Calculated properties

We ran HSE06 on CdAsP (space group Pna21) and found that its ΔE<sub>f</sub> is -0.14 eV atom⁻¹.

When Fe2VGa (space group Fm-3m) is calculated with r2SCAN, the ΔE<sub>f</sub> is -0.16 eV atom⁻¹.

We ran r2SCAN on hexagonal Mn<sub>5</sub>Ge<sub>3</sub> (space group P6<sub>3</sub>/mcm) and found that its ΔE<sub>f</sub> is -0.19 eV atom⁻¹.

When cubic Y<sub>4</sub>Si<sub>3</sub> (space group I-43d) is calculated with r2SCAN, the ΔE<sub>f</sub> is -0.83 eV atom⁻¹.

When triclinic CaZrGeO<sub>5</sub> (space group P-1) is calculated with r2SCAN, the ΔE<sub>f</sub> is -2.98 eV atom⁻¹.

When monoclinic Ca<sub>2</sub>AuZn<sub>3</sub> (space group Cm) is calculated with r2SCAN, the ΔE<sub>f</sub> is -0.48 eV atom⁻¹.

We ran r2SCAN on Sr5Ti5O13 (space group P-1) and found that its ΔE<sub>f</sub> is -3.23 eV atom⁻¹.

When MnPt4 (space group Cmmm) is calculated with r2SCAN, the ΔE<sub>f</sub> is -0.42 eV atom⁻¹.

When tetragonal TiGaAl (space group I4<sub>1</sub>/amd) is calculated with r2SCAN, the ΔE<sub>f</sub> is -0.48 eV atom⁻¹.

When orthorhombic Sb<sub>4</sub>Se<sub>3</sub>S<sub>3</sub> (space group Pmc2<sub>1</sub>) is calculated with r²SCAN+rVV10, the ΔE<sub>f</sub> is -0.30 eV atom⁻¹.

When Sc2Mn3Al (space group C2) is calculated with r2SCAN, the ΔE<sub>f</sub> is -0.26 eV atom⁻¹.

We ran r²SCAN+U on orthorhombic Rb<sub>2</sub>CrSe<sub>3</sub> (space group Cmcm) and found that its ΔE<sub>f</sub> is -0.94 eV atom⁻¹.

When tetragonal YNi<sub>2</sub>Ge<sub>2</sub> (space group I4/mmm) is calculated with r2SCAN, the ΔE<sub>f</sub> is -0.72 eV atom⁻¹.

We ran r2SCAN on orthorhombic SrMg<sub>2</sub>O<sub>3</sub> (space group Cmc2<sub>1</sub>) and found that its ΔE<sub>f</sub> is -2.85 eV atom⁻¹.

We ran HSE06 on CrTaO4 (space group I41md) and found that its ΔE<sub>f</sub> is -2.71 eV atom⁻¹.

When tetragonal NdZnAsO (space group P4/nmm) is calculated with r²SCAN+rVV10, the ΔE<sub>f</sub> is -2.02 eV atom⁻¹.

When orthorhombic Ta<sub>3</sub>MnB<sub>3</sub> (space group Cmcm) is calculated with r2SCAN, the ΔE<sub>f</sub> is -0.73 eV atom⁻¹.

We ran r2SCAN on hexagonal Mo<sub>2</sub>Ga<sub>2</sub>C (space group P6<sub>3</sub>/mmc) and found that its ΔE<sub>f</sub> is -0.15 eV atom⁻¹.

When hexagonal KSr(CO<sub>3</sub>)F (potassium strontium fluorocarbonate) (space group P-6m2) is calculated with r2SCAN, the ΔE<sub>f</sub> is -2.60 eV atom⁻¹.

When rhombohedral Th<sub>3</sub>Pt<sub>4</sub> (space group R-3) is calculated with r2SCAN, the ΔE<sub>f</sub> is -1.31 eV atom⁻¹.

When orthorhombic Y<sub>3</sub>GeSe<sub>2</sub> (space group Immm) is calculated with r2SCAN, the ΔE<sub>f</sub> is -1.82 eV atom⁻¹.

We ran r2SCAN on tetragonal Ba<sub>5</sub>B<sub>4</sub>TeO<sub>14</sub> (space group P4/mnc) and found that its ΔE<sub>f</sub> is -2.75 eV atom⁻¹.

We ran r²SCAN+rVV10 on tetragonal BeSnSb<sub>2</sub> (space group I-42d) and found that its ΔE<sub>f</sub> is -0.03 eV atom⁻¹.

We ran r2SCAN on YPdGa (space group Pnma) and found that its ΔE<sub>f</sub> is -0.95 eV atom⁻¹.

We ran r²SCAN+U on triclinic NiV<sub>11</sub>O<sub>18</sub> (space group P1) and found that its ΔE<sub>f</sub> is -2.42 eV atom⁻¹.

When Cs2Sr3Br8 (space group C2/m) is calculated with r²SCAN+rVV10, the ΔE<sub>f</sub> is -2.27 eV atom⁻¹.

We ran r²SCAN+U on rhombohedral SrCoF<sub>6</sub> (space group R-3m) and found that its ΔE<sub>f</sub> is -2.76 eV atom⁻¹.

We ran r2SCAN on orthorhombic TaFeSi<sub>2</sub> (space group Pbam) and found that its ΔE<sub>f</sub> is -0.43 eV atom⁻¹.

We ran r²SCAN+rVV10 on MgSb2Te4 (space group R-3m) and found that its ΔE<sub>f</sub> is -0.37 eV atom⁻¹.

When triclinic cupric tungstate is calculated with r2SCAN, the ΔE<sub>f</sub> is -1.79 eV atom⁻¹. When it is measured, the formation enthalpy is -1105 kJ/mol (298 K).

When antiperovskite Mn3SnN (space group Pm-3m) is calculated with r2SCAN, the ΔE<sub>f</sub> is -0.33 eV atom⁻¹.

When Ag2SiF6 (space group C2/m) is calculated with r2SCAN, the ΔE<sub>f</sub> is -2.47 eV atom⁻¹.